Within PBE+D3(BJ), ordered WS0.5Se1.5 (space group P-6m2) (P-6m2 order with 15% unlike pairs) is found to have an E − E(P3m1 ordering) of 2.335 meV per atom. Within DFT-PBEsol, ordered Ga0.5Al0.5As (space group P-4m2) is found to have a cell parameter a of 4.015 Å, a lattice parameter c of 11.32 Å, a D_calc of 4.488 g cm⁻³, an average distance from each atom to its closest neighbor of 2.455 Å, a min. Al–1NN distance of 2.456 Å and a distance from Al to its farthest first-shell neighbor of 2.459 Å. A nanosheet of HfSnS2Se2 was studied in DFT-r2SCAN, where its vacuum work function equals 6.14 eV. natisite-type lithium titanium silicate (-0.75% biaxial strain in the (001) plane) was studied in DFT-PBEsol, where its atomic volume equals 10.0 Å³ per atom. Pb3CGe2 (space group I-4m2) was studied in r2SCAN+rVV10, where its atomic volume equals 27.1 Å³ per atom. Within PET-OMAD-S (machine-learned potential), HfTa3Si4 (space group Pm) is found to have a bulk modulus of 176 GPa. Within DFT (LDA), Zr2Si3C3Sn2 (space group R3m) (on the lattice of Ti2Si3C3Sn2) is found to have an average distance from each atom to its closest neighbor of 2.117 Å and a Zr-site bond distance averaged over the first neighbor shell of 2.941 Å. HfMoN2 (space group P-3m1) was studied in PET-OMat-S (machine-learned potential), where its lowest optical phonon frequency at Γ (imaginary shown as negative) equals 135.2 1/cm. Within DFT-r2SCAN, Ga4N3As (space group Amm2) (at 1.5 GPa) is found to have a N(E) within ~0.2 eV of E_F of 0.061 states/eV per atom. BN (space group P-6m2) (+3% uniaxial strain along [11-20]) was studied in GFN1-xTB (tight binding), where its lowest optical phonon frequency at Γ (imaginary shown as negative) equals 10.26 1/cm. Within DFT-PBEsol, a nanosheet of thallium iodide (+4.5% biaxial strain in its plane) is found to have a calculated lowest direct band-gap energy E_dir of 2.709 eV. Mg3GaAlO6 (space group R3m) (+1% uniaxial strain along [0001]) was studied in DFT-PBE (remark: doubtful), where its hole effective mass m_h* harmonically averaged over directions equals 2.809 m_e. W3VS7Se (space group P3m1) (-1% biaxial strain in the (0001) plane) was studied in DFT-PBE, where its calculated band-gap energy equals 0.00 eV. Within SevenNet-l3i5 (machine-learned potential), HfZr2TiO8 (space group P-4m2) is found to have an E_f of -3.22 eV/atom. Within PET-OMat-S (machine-learned potential), ordered Cd0.5Hg0.5S0.5Se0.5 (space group P3m1) is found to have an atomic volume of 28.5 Å³ per atom. Within DFT-HSE06, InAlCdO4 (space group R3m) (on the lattice of InAlZnO4) is found to have a calculated lowest direct band-gap energy E_dir of 3.109 eV.